{"compound": "HfZrSi2O8", "space_group": "I-4m2", "method": "r2SCAN+D3(BJ)-ATM", "formation energy [eV/atom]": -3.47}
{"compound": "YRh2B2C", "space_group": "I4/mmm", "method": "r²SCAN", "formation energy [eV/atom]": -0.70}
{"compound": "Mg2TaAlB8", "space_group": "P6/mmm", "method": "r2SCAN+SOC", "formation energy [eV/atom]": -0.35}
{"compound": "TiZrGe2As2", "space_group": "P4mm", "method": "r²SCAN", "formation energy [eV/atom]": -0.69}